Computed values

According to PBE, ErCo2Zn2 (space group P4/nmm) has an atomic volume of 15.8 Å³ per atom.

According to r2SCAN, Br3CdRb (space group #221) has a cell parameter a of 5.509 Å, a calculated density of 4.347 g/cc, a mean nearest-neighbour distance of 2.983 Å and a shortest interatomic distance involving Cd of 2.754 Å. When Br3CdRb (NH4CdCl3 type, Pnma) is measured, the density is 4.68 g/cm³.

According to PET-OMat-S (machine-learned potential), MoO6W (space group #25) (uniaxial [100] strain of +1.5%) has an E_strained − E_unstrained of 4.581 meV atom⁻¹ and a σ (uniaxial, tension positive) of 6.803 GPa.

According to r2SCAN, Al2CuInO4 (space group #187) (remark: without LO-TO splitting) has a highest phonon wavenumber at q = 0 (without LO–TO splitting) of 822 1/cm.

According to PBEsol, TaSbO5 (space group P2/m) has an electron effective mass m* of 0.29 mₑ.

At the rev-vdW-DF2 level, SnGe3SSe3 (space group Pm) (+1.5% uniaxial strain along [001]) shows an atomic volume of 24.0 Å³ per atom.

At the PBE0@PBE level, CaF4Pb (space group #166) shows a theoretical band-gap energy of 6.73 eV.

According to PBE, CdMg3S4 (space group #215) has a calculated density of 2.740 g/cc, a mean nearest-neighbour distance of 2.478 Å, a cell parameter a of 5.749 Å and an average nearest-neighbor distance at the 4-coordinate S site of 2.490 Å.

According to HSEsol, C8Si7Sn (space group #160) (uniaxial [11-20] strain of +2%) has a theoretical band-gap energy of 0.97 eV.

According to HSE06, Pb4SSeTe2 (space group #160) (remark: doubtful: the step to a band edge, which was taken from another method's bands, may not hold here) has a theoretical Eg (direct) of 0.799 eV.

According to PBEsol, AlLa2O6Sc (space group #12) (+1.5% equibiaxial strain in (100)) has an atomic volume of 12.2 Å³ per atom.

At the PBE level, O4TaTl (space group #36) (-0.8% equibiaxial strain in (001)) shows a longest center-to-vertex distance in the Tl coordination polyhedron of 2.530 Å and a strain component in the direction normal to (001) of 0.453 %.

According to PBEsol, rock-salt BrTl (space group #225) has an electron effective mass m* of 0.29 mₑ. Measurements on BrTl (Pm-3m) find an electron mass of 0.52 m_e (polaron mass, low temperature, cyclotron resonance).

According to PBE, Mn4ZnO8 (space group C2/m) (+2.4% biaxial strain in the (001) plane) has a longest center-to-vertex distance in the O coordination polyhedron of 2.197 Å and a strain component in the direction normal to (001) of -1.773 %.

According to TPSS, AuLiTe (space group #63) (remark: doubtful: it includes the strain energy of another functional's geometry) has a heat of formation of -0.39 eV per atom.

At the LDA level, ReSe8TaW2 (space group #25) (remark: doubtful: it includes the strain energy of another functional's geometry) shows a heat of formation of -0.55 eV per atom.

According to PBE, AsCaCdI (space group #25) (1 GPa) (remark: doubtful) has a directionally averaged hole effective mass (harmonic mean) of 1.879 mₑ.

According to LDA, InSi (space group #186) has an atomic volume of 25.4 Å³ per atom.

At the SevenNet-l3i5 (machine-learned potential) level, HfZrNb2O8 (space group P422) shows an atomic volume of 11.3 Å³ per atom.

According to PBEsol, Cs4SnWCl12 (space group P4/mmm) has a calculated density of 3.901 g/cc, a mean nearest-neighbour distance of 2.678 Å, a cell parameter a of 7.226 Å, a c-axis lattice parameter of 10.27 Å and an average nearest-neighbor distance at the 6-coordinate W site of 2.364 Å.

According to LDA, GeRu (space group #221) (lattice fixed to that of RuSi) has a Voigt–Reuss–Hill shear modulus of 129.0 GPa, a Young's modulus E in the Hill approximation of 346.8 GPa, a second-order elastic constant C11 of 628.1 GPa, a second-order elastic constant C12 of 242.3 GPa, a second-order elastic constant C44 of 98.00 GPa and a Poisson's ratio νH in the Hill approximation of 0.344.

At the LAK level, CSi6Sn (space group #160) (remark: doubtful: it includes the strain energy of another functional's geometry) shows a heat of formation of 0.33 eV per atom.

At the PBE0@PBE level, Mo2S3Se (space group #11) (uniaxially strained by +1.5% along [010], zero transverse strain) shows a theoretical Eg (direct) of 2.521 eV.

At the r2SCAN level, CCu2N2 (space group #139) shows a lowest zone-centre optic mode frequency (negative when imaginary) of 30.44 1/cm.

According to HSE06, Ca2O6ScTa (space group #25) has a theoretical band-gap energy of 4.22 eV.

At the PBEsol level, an ultrathin sheet of MoSe2Te2Ti shows a heat of formation of -0.56 eV per atom.

At the PBE level, NbO5Sc2 (space group #36) shows a near-Fermi-level density of states (DOS, window half-width ≈ 0.4 eV) of 0.436 states/eV per atom.

According to PBE+D4, Br3Cu2 (space group #167) has a magnetic moment per atom of 0.16 μB per atom.

According to PBE0, GaSb has a theoretical Eg (direct) of 1.597 eV. In experiments on GaSb (F-43m), the band gap is 0.75 eV (zincblende, 300 K, direct).

At the PBE0@PBE level, NaCl-type CsH shows a theoretical band-gap energy of 3.85 eV. In the lab, it shows a band gap of 4.4 eV (at zero pressure).

According to MACE-MPA-0 (machine-learned potential), MoN2Zr (space group #187) (remark: doubtful: it relaxed to a cell whose proportions differ from the given one's by over 8%; without LO-TO splitting) has a highest phonon wavenumber at q = 0 (without LO–TO splitting) of 461 1/cm.

According to r2SCAN+rVV10, AlBP2 (space group Amm2) (remark: doubtful: it includes the strain energy of another functional's geometry) has a heat of formation of 0.12 eV per atom.